Simulation summary

Formula & Symmetry & Theory & Remark & Result \\
\hline
Ca$_6$Zn$_2$O & P2$_1$/c & r2SCAN meta-GGA & - & site moments (Zn) 0.07 μB \\
Na$_8$Sb$_2$Se & Immm & HSE06 hybrid DFT & - & calculated least direct gap 0.98 eV; calculated band gap with spin-orbit coupling 0.86 eV; calculated least direct gap with spin-orbit coupling 0.87 eV \\
LiUCl$_4$ & I4$_1$/a & r2SCAN+U & - & effective density of valence states at 300 K 1.6e+21 per cm³; distance to the next valence band of its spin 0.00 eV; distance to the valence top of the other spin 2.78 eV \\
BaAuN & C2/m & r2SCAN+rVV10 & - & sizes of spin moments (with spin-orbit coupling, N) 0.22 μB \\
BeGeSb$_2$ & I-42d & r2SCAN+rVV10 & - & hole mass (in the ab plane) 0.23 m_e; hole mass (along c) 0.25 m_e \\
LaSc$_4$Au$_5$ & P4/mmm & r2SCAN meta-GGA & - & reflectance (450 nm) 35 %; reflectance (550 nm) 44 %; reflectance (633 nm) 50 %; reflectance (650 nm) 51 % \\
MoRhP2 & P63/mmc & r2SCAN meta-GGA & - & field gradient Vzz (Mo) -2.17 ×10²¹ V/m²; field gradient's asymmetry (Mo) 0.00; quadrupole coupling size (Mo) 1.15 MHz; highest NQR line (Mo) 0.346 MHz; field gradient Vzz (Rh) -1.65 ×10²¹ V/m²; field gradient's asymmetry (Rh) 0.00 \\
Sc$_5$IrAu$_2$ & Pbam & r2SCAN meta-GGA & - & bulk modulus 93 GPa \\
KCrAs$_2$OSe$_6$ & C2 & r2SCAN+rVV10 & - & electrons per atom (filled shells, K 3p) 6.0; band centre from the valence band top (filled shells, K 3p) -13.51 eV; electrons per atom (filled shells, Cr 3d) 4.6; band centre from the valence band top (filled shells, Cr 3d) -1.74 eV; electrons per atom (filled shells, As 4s) 1.3; band centre from the valence band top (filled shells, As 4s) -12.11 eV \\
ZnP$_4$ (zinc tetraphosphide) & P4$_1$2$_1$2 & r2SCAN with spin–orbit coupling & - & r2SCAN gap with the coupling 1.14 eV \\
K$_2$RhPu$_3$O$_{12}$ & P1 & r2SCAN+U & - & electrons per atom (filled shells, K 3p) 6.0; band centre from the valence band top (filled shells, K 3p) -12.98 eV; electrons per atom (filled shells, Rh 4d) 7.0; band centre from the valence band top (filled shells, Rh 4d) -2.74 eV; electrons per atom (filled shells, Pu 6d) 1.5; band centre from the valence band top (filled shells, Pu 6d) -4.27 eV \\
TlSbP$_2$Se$_6$ & P2$_1$ & r2SCAN+rVV10 & - & elastic constant (C46) 2.9 GPa \\
La$_5$Cu$_4$P$_4$O$_4$Cl$_2$ & I4/mmm & r2SCAN meta-GGA & metallic, and in good metals electrons carry most of the heat & bulk over shear modulus 1.94; longitudinal sound speed 4.94 km/s; transverse sound speed 2.73 km/s; mean sound speed 3.04 km/s; Debye temperature 347 K; minimum lattice thermal conductivity 0.85 W/(m K) \\
ScSbSe$_3$ & P2$_1$/m & r2SCAN+rVV10 & - & gap slope with pressure -66.5 meV/GPa; calculated gap slope with log volume 2.02 eV; calculated least direct gap slope with log volume 2.70 eV; hydrostatic bulk modulus 30.4 GPa \\
CaTiF5 & C2/c & r2SCAN+U & - & elastic constant (C44) 30.2 GPa; elastic constant (C55) 56.4 GPa; elastic constant (C66) 14.8 GPa; elastic constant (C15) 54.5 GPa; elastic constant (C25) -20.9 GPa; elastic constant (C35) -23.0 GPa \\
Mg$_3$SnTe$_4$ & I-42m & r2SCAN+rVV10 & - & field gradient Vzz (Sn) -0.179 ×10²¹ V/m²; field gradient's asymmetry (Sn) 0.00; field gradient Vzz (Te) 6.11 ×10²¹ V/m²; field gradient's asymmetry (Te) 0.48 \\